DFT results

Ir dopant at an Si lattice site, 1/2⟨110⟩{001} Lomer edge dislocation, in Si (silicon) [No. 227] (Burgers vector 1/2⟨110⟩, line along ⟨110⟩, glide plane (001), core structure: 5/7 ring, one defect per 15.4 Å of line) was studied in r2SCAN meta-GGA (remark: the crystal between the cell's cores is strongly sheared), where its d_NN(Ir), bulk, q = +1 equals 2.32 angstrom and its Löwdin atomic charge on Ir in the bulk (q = +1) equals 0.17 e.